{"compound": "the reaction cyclo[CCHCH(O)CHCHCH]* + O* → cyclo[CCH(O)CHCCHCH]* + OH* on W(110)", "method": "harmonic transition-state theory on RPBE//rev-vdW-DF2", "log10 of the forward rate coefficient in s⁻¹ per surface site at 200 °C, for unit coverages of the reactants": -7.5, "log10 of the forward rate coefficient in s⁻¹ per surface site at 300 °C, for unit coverages of the reactants": -3.9, "log10 of the forward rate coefficient in s⁻¹ per surface site at 400 °C, for unit coverages of the reactants": -1.4, "log10 of the reverse rate constant in s⁻¹ at 300 °C, per site at unit coverages": 8.9}
{"compound": "the reaction Ru(Me-amd)2* → Ru(CH3NC(CH3)NCH2)(Me-amd)* + H* on Ru(10-11)", "system": "Me-amd: N,N'-dimethylacetamidinate", "method": "harmonic transition-state theory on optB88-vdW//rev-vdW-DF2", "remark": "the same calculation in rev-vdW-DF2 missed its lab check on barriers", "lg(k_fwd/s⁻¹) at 200 °C": 6.5, "lg(k_fwd/s⁻¹) at 300 °C": 7.6, "lg(k_fwd/s⁻¹) at 400 °C": 8.5, "log10 of the reverse rate constant in s⁻¹ at 300 °C, per site at unit coverages": 4.3}
{"compound": "*CH3CH(CH3)NCHCNC(CH2)CH2 + *O → *CH3CH(CH2)NCHCNC(CH2)CH2 + *OH on Ni(111)", "method": "harmonic transition-state theory on RPBE//rev-vdW-DF2", "log10 of the forward rate coefficient in s⁻¹ per surface site at 200 °C, for unit coverages of the reactants": -4.6, "log10 of the forward rate coefficient in s⁻¹ per surface site at 300 °C, for unit coverages of the reactants": -1.6, "log10 of the forward rate coefficient in s⁻¹ per surface site at 400 °C, for unit coverages of the reactants": 0.5, "log10 of the reverse rate constant in s⁻¹ at 300 °C, per site at unit coverages": 4.3}
{"compound": "reaction Ir(MeCp)(chd)* → Ir(chd)* + (MeCp)* on Ir(111) precovered with 5.0 O per nm²", "system": "1.61 nm² cell, chd: 1,3-cyclohexadiene", "method": "harmonic transition-state theory on optB88-vdW//rev-vdW-DF2", "remark": "the same calculation in rev-vdW-DF2 missed its lab check on clean surfaces' barriers; the barrier may be too high, as the path starts above the reactants' lowest state; DFT didn't follow the whole path; may be too fast, as any rise to the separated fragments isn't counted", "lg(k_fwd/s⁻¹) at 200 °C": 5.7, "lg(k_fwd/s⁻¹) at 300 °C": 7.1, "lg(k_fwd/s⁻¹) at 400 °C": 8.0}